Compound & Space group & System & Theory & Remark & ΔH$_f$ [eV per atom] & lab value \\
\hline
In$_4$O$_7$V$_2$ & P$\bar{3}$m1 & - & PBE & - & -1.7 & - \\
ordered Si$_{0.5}$Ge$_{0.5}$ & P3m1 & - & PET-MAD-S 1.6 (machine-learned potential) & - & 0.0 & - \\
InN$_6$ScY$_4$ & P$\bar{6}$m2 & - & rVV10 & doubtful: it includes the strain energy of another functional's geometry & -1.4 & - \\
Li$_2$Mg$_2$NP & R3m & - & PBEsol & - & -0.6 & - \\
ordered W$_{0.5}$Mo$_{0.5}$O$_2$ & P$\bar{6}$m2 & - & LDA & doubtful: it includes the strain energy of another functional's geometry & -2.3 & - \\
Ag$_3$TaTi$_2$ & P4/mmm & - & PBEsol & - & 0.1 & - \\
Cs2AgCrCl6 & P-3m1 & - & PET-OMat-S (machine-learned potential) & - & -1.6 & - \\
CoF$_6$FeNa$_2$ & C2/m & - & r2SCAN & doubtful: it includes the strain energy of another functional's geometry & -2.6 & - \\
Al$_2$In$_2$PSb$_3$ & R3m & - & LDA & - & -0.1 & - \\
PtSeTe & P3m1 & - & PBE+D3(BJ) & - & -0.4 & - \\
copper(I) gallium oxide & P3m1 & - & LDA & doubtful: it includes the strain energy of another functional's geometry & -1.3 & - \\
Bi$_2$GeSTe$_3$ & - & sheet & PBEsol & - & -0.2 & - \\
Al$_3$NiPtRu & P4mm & - & MACE-MPA-0 (machine-learned potential) & - & -0.8 & - \\
AuZn & R$\bar{3}$m & - & PBEsol & - & -0.1 & AuZn (Pm-3m): formation enthalpy = -46.1 kJ/mol, or -0.239 eV/atom (298 K) \\
aluminium niobate & P$\bar{4}$m2 & - & PBE & - & -2.6 & - \\
Co$_3$Fe$_2$MnNi$_2$ & Pmmm & - & LDA & doubtful: it includes the strain energy of another functional's geometry & 0.1 & - \\
FeNi & P$\bar{6}$m2 & - & revPBE & doubtful: it includes the strain energy of another functional's geometry & 0.0 & - \\
Hf$_2$N$_6$TiZr$_3$ & P3m1 & - & PBE & doubtful: it includes the strain energy of another functional's geometry & -1.8 & - \\
Rb5PCl2 & P4/mmm & - & PET-MAD-S 1.6+D3(BJ) (machine-learned potential) & - & -1.2 & - \\
TiSnS4 & P-3m1 & - & PBE+rVV10L & doubtful: it includes the strain energy of another functional's geometry & -0.9 & - \\
PbSrRu2O6 & P4mm & - & r2SCAN & doubtful: it includes the strain energy of another functional's geometry & -1.6 & - \\
C$_4$Hf$_3$PSc$_2$ & R3m & - & MACE-MPA-0 (machine-learned potential) & - & -0.9 & - \\
HfTi2NbN4 & P2/m & - & PET-OMat-S (machine-learned potential) & - & -1.6 & - \\
NbSi$_4$W & F222 & - & PBE & doubtful: it includes the strain energy of another functional's geometry & -0.4 & - \\
AsGaInN & Pm & - & MACE-MPA-0 (machine-learned potential) & - & -0.1 & - \\
AgCdCu & Imma & - & rev-vdW-DF2 & doubtful: it includes the strain energy of another functional's geometry & 0.1 & - \\
NbO$_4$V & Cmmm & - & PBEsol & - & -2.5 & - \\
lead metastannate & P4mm & - & r2SCAN & - & -1.7 & - \\
Al$_3$C$_2$Fe$_2$Ru$_2$ & P4/mmm & - & PBE & - & -0.1 & - \\
TaVW$_2$ & P2/m & - & PBE & - & -0.1 & - \\
AgCu$_4$Ni & Pm & - & SevenNet-l3i5 (machine-learned potential) & - & 0.1 & - \\
Fe$_9$PrSi$_4$ & I4/mcm & - & PBE & - & -0.4 & - \\